First-principles data

Ba5In3HfTa3O18 [#2] by r2SCAN meta-GGA (remark: with spin-orbit coupling) -> ΔE vs. competing phases 31 meV/atom
TaPdAg [#129] by r2SCAN meta-GGA -> theoretical density 13.10 g/cc, ΔE vs. competing phases 59 meV/atom, atomisation energy per atom 5.17 eV/atom, DOS at EF 0.43 per eV per atom
HgBe2Te3 [Cc], (010) surface by r2SCAN+rVV10 -> IP 5.3 eV
Li5GaGe2O8 [#4] by r2SCAN meta-GGA -> average volume per atom 11 Å3/atom
Ba3GeO4(11-20) surface [#160] by RPBE -> energy of nitrogen adsorption with the revised Perdew–Burke–Ernzerhof (RPBE) functional 1.83 eV
CuInSiS4 [#82] by r2SCAN meta-GGA -> ΔEf -0.7 eV/atom
Cd13TeS12 [#148] by r2SCAN+rVV10 -> modulus of rigidity 39 GPa, elastic modulus (E) 100 GPa
CsAl3Sb2Te2 [#131] by HSE06+D3 -> theoretical bandgap 1.7 eV
PbGa7O9F7 [#3] by r2SCAN+rVV10 -> magnetic moment per atom 0.0 μB per atom
SrAl2Te4 [#97] by r2SCAN+rVV10 -> ΔEf -1.0 eV/atom
PrZnAsO [#129] by r2SCAN, with faces that a learned potential relaxed and DFT didn't -> 5 nm particle formation energy from slabs optimized with a machine learning potential rather than DFT -1.829 eV/atom
Pt2CuGa(111) surface [#123] by RPBE (remark: on (111), nearest to Pt) -> DFT-RPBE H2 dissociation barrier starting from the gas-phase molecule 0.28 eV, DFT-RPBE transition state energy for dissociative chemisorption of H2 0.28 eV, RPBE energy of H2 fragments coadsorbed on neighboring sites -0.39 eV
LiGdHg7Cd7Te8Se8 [#6] by r2SCAN+rVV10 -> bulk modulus B 34 GPa
LaHfTaO6 [P212121] by HSE06 hybrid DFT -> magnetic moment per atom 0.0 μB per atom
CaNdAlTiO6 [#7] by r2SCAN meta-GGA (remark: 4f moments left out) -> magnetic moment per atom 0.0 μB per atom
CeZr3C2N2 [R-3m] by r2SCAN meta-GGA -> average volume per atom 13 Å3/atom
ScTaCo2Sb2 [I-42d], Fe on Co's site by r2SCAN, against HSE06's band edges -> acceptor level above the VBM 0.65 eV, trap depth of the deepest defect level, relative to the nearest band edge 0.65 eV, peak position of the acceptor luminescence band 0.75 eV, classical capture barrier height in the configuration coordinate diagram 0.98 eV
BeGa2Se4(102) surface [#121] by r2SCAN+rVV10 -> specific surface energy 0.7 J/m^2
YNi2(11-22) surface [#191] by r2SCAN meta-GGA -> work function Φ 3.7 eV
InPO4(100) surface [#141] by r2SCAN meta-GGA -> IP 8.1 eV
NaLiNb2Te4 [P-3m1] by r2SCAN+rVV10 -> theoretical bandgap 0.6 eV
LiSn2Te3(01-12) surface [#164] by r2SCAN+rVV10 -> specific surface energy 0.3 J/m^2
chalcopyrite MgGeAs2 by HSE06 hybrid DFT -> magnetic moment per atom 0.0 μB per atom
Li5Ti7Os6 [#123] by r2SCAN+rVV10 -> theoretical density 8.57 g/cc, ΔE vs. competing phases 78 meV/atom, atomisation energy per atom 5.69 eV/atom, DOS at EF 0.30 per eV per atom
Sn2GeS3 [Pnma], (100) surface, against: TiO2 by r2SCAN+rVV10 -> VBM depth below vacuum (semi-local functional) 4.66 eV, electron affinity χ from a semilocal functional 3.64 eV
Heusler Pd2MnGe by r2SCAN meta-GGA -> magnetic moment per atom 1.1 μB per atom [experiment: saturation moment per atom = 0.8 μB]
Cs5YBi4Te10 [#12] by r2SCAN+rVV10 -> bulk modulus B 29 GPa
PaBeAl3C4 [#8] by r2SCAN meta-GGA -> magnetic moment per atom 0.0 μB per atom
SrAl12Sb6Se10 [#217] by HSE06 hybrid DFT -> theoretical min. direct gap 2.16 eV
Li4Ca2MgSi2N6 [#12] by HSEsol -> ΔEf -1.1 eV/atom
WCoNi2(001) surface [#139] by r2SCAN meta-GGA -> specific surface energy 3.0 J/m^2
RbScO2 [#194] by r2SCAN meta-GGA -> theoretical density 4.61 g/cc, atomisation energy per atom 5.55 eV/atom